DFT results

[r²SCAN+D3(BJ)] Pt2TaSSe5 (P3m1), under biaxial strain of +1.6% in the (0001) plane: cell length a = 3.672 Å, lattice constant c = 16.68 Å, ρ_calc = 8.511 g/cm3, mean NN distance = 2.525 Å, min. Se–1NN distance = 2.492 Å, maximum first-shell bond length around selenium = 2.628 Å
[HSE06 hybrid DFT] ScIn3BN5 (R3m): E_f = -0.12 eV per atom
[DFT-LDA] CaAg4Sb2 (R-3m): density of states N(E) averaged over approximately EF ± 0.2 eV = 0.177 states/eV per atom
[AM05] FeTi3 (Immm) (remark: doubtful: it includes the strain energy of another functional's geometry): E_f = -0.20 eV per atom
[HSE06 hybrid DFT] Ta2Hf2CN2 (Imm2) (remark: without LO-TO splitting): highest-frequency Γ mode without LO–TO splitting = 652 1/cm
[PBEsol+U] BaSnV2O8 (P-3m1): isotropic shear modulus μ (Hill approximation) = 25.91 GPa, isotropic Young's modulus in the Voigt–Reuss–Hill (VRH) scheme = 69.39 GPa, elastic tensor component C11 = 133.1 GPa, elastic tensor component C12 = 68.15 GPa, elastic tensor component C13 = 40.96 GPa
[r2SCAN meta-GGA] SnGeSi4 (P3m1) (remark: without LO-TO splitting): highest-frequency Γ mode without LO–TO splitting = 492 1/cm
[GGA-PBEsol] Al2ZrSr2BaO9 (P-3m1), under biaxial strain of -1% in the (0001) plane: minimum optical phonon frequency ω_min at the Γ point (imaginary modes negative) = 102.5 1/cm
[GGA-PBEsol] Hf4ZrCu (P4/mmm): bulk elastic modulus = 113 GPa
[r2SCAN meta-GGA] Cu2NiSr (R-3m): room-temperature resistivity = 7.6 micro-ohm cm
[HSE06 hybrid DFT] ordered Zr0.5Ti0.5Au4 (P4/m): density of states N(E) averaged over approximately EF ± 0.4 eV = 0.380 states/eV per atom, maximum zone-centre vibrational frequency of the computational cell = 207.3 1/cm, E_mix (ref. TiAu4 and ZrAu4, both I4/m) = 1.061 meV per atom
[r²SCAN-L] RuLiF6 (P312), under biaxial strain of +2.4% in the (0001) plane: V/N = 12.0 Å3/atom